DFT results

| compound | space group | system | theory | remark | Fermi velocity averaged over the Fermi surface [10⁵ m/s] |
|---|---|---|---|---|---|
| AuPd | #166 | uniaxially strained by -1.2% along [1-100] | r²SCAN | - | 5.334 |
| ZrHfN2 | P-6m2 | - | GGA-PBE | doubtful | 4.643 |
| ordered TiSi₀.₅Ge₀.₅ | #47 | - | PBE+SOC | - | 3.944 |
| L12 LaPd3 | Pm-3m | - | LDA (VWN) | - | 7.491 |
| NaCl-type argentous fluoride | - | - | revPBE | - | 2.068 |
| CdSnSe₂ | #123 | uniaxially strained by -1.2% along [001] | GGA-PBEsol | doubtful | 6.825 |
| platinum ditelluride | #164 | -1% biaxial strain parallel to (10-10) | r2SCAN+rVV10 | doubtful | 5.475 |
| AlKTe₂ | #156 | in the unit cell of AgAlTe₂ | GGA-PBEsol | - | 1.939 |